DFT results

adsorbate-free Ir (111) facet, surface Ir atom (bonded to 9 Ir, and to N of the adsorbate; 0.2 Å above the adsorbate-free surface's top heavy atom; one of 2 alike) beside intact adsorbed Ti(NMe2)4, coverage 0.98 per nm²
functional: RPBE ΔSCF on r2SCAN+rVV10 geometries
remark: its lab check passed, but had no case like this
Ir 4f7/2 core-electron binding energy (CEBE) from EF on a scale anchored to one measured line: 60.68 eV
Ir 4f7/2 chemical shift referenced to the substrate's own Ir 4f7/2 line: -0.13 eV